Simulation summary

r2SCAN on HSE06 geometries run on alpha-Al2O3, C_Al–V_Al complex, charge +2, spin 2, about C1 symmetry, nucleus: O with 4 Al at 1.87 to 1.99 Å, 9.97 Å from the atom with the most spin (remark: the ground state is unsure) finished: oxygen-17 quadrupole coupling constant (QCC) = 3.12 MHz, spin-up minus spin-down electron count in the atom's Voronoi cell = 0.140 electrons
r2SCAN on HSE06 geometries run on monoclinic HfO2 (P21/c), Ti_Hf–Li_i complex, charge -1, spin 1, about C1 symmetry, nucleus: O with 2 Hf at 2.00 to 2.02 Å and 1 Ti at 2.09 Å, 2.09 Å from the atom with the most spin finished: oxygen-17 quadrupole coupling constant (QCC) = -0.45 MHz, spin-up minus spin-down electron count in the atom's Voronoi cell = 0.020 electrons